Calculated properties

CsBaPuO4 (I4mm) | r2SCAN shifted to the HSE06 gap | photon energy hν at the 1 per micron onset of direct absorption 3.14 eV | calculated E_onset − Eg 0.33 eV | photon energy hν at the 10 per micron onset of direct absorption 3.45 eV | absorption coefficient at 589 nm from direct transitions 0.00 per μm | ideal solar cell efficiency for a 0.5 μm thick absorber with direct absorption only 2.0 %
KPbCoCl5 (C2/c) | r2SCAN+U+rVV10 shifted to the HSE06 gap | photon energy hν at the 1 per micron onset of direct absorption 4.08 eV | calculated E_onset − Eg 0.05 eV | photon energy hν at the 10 per micron onset of direct absorption 5.43 eV | absorption coefficient at 589 nm from direct transitions 0.00 per μm | ideal solar cell efficiency for a 0.5 μm thick absorber with direct absorption only 0.0 %
Rb2NiNp3O12 (R-3m) | r2SCAN shifted to the HSE06 gap | photon energy hν at the 1 per micron onset of direct absorption 2.77 eV | calculated E_onset − Eg 0.02 eV | photon energy hν at the 10 per micron onset of direct absorption 4.05 eV | absorption coefficient at 589 nm from direct transitions 0.00 per μm | ideal solar cell efficiency for a 0.5 μm thick absorber with direct absorption only 3.4 %
Hf(SeO3)2 (P21/c) | r2SCAN shifted to the HSE06 gap | photon energy hν at the 1 per micron onset of direct absorption 5.92 eV | calculated E_onset − Eg 0.23 eV | photon energy hν at the 10 per micron onset of direct absorption 6.06 eV | absorption coefficient at 589 nm from direct transitions 0.00 per μm | ideal solar cell efficiency for a 0.5 μm thick absorber with direct absorption only 0.0 %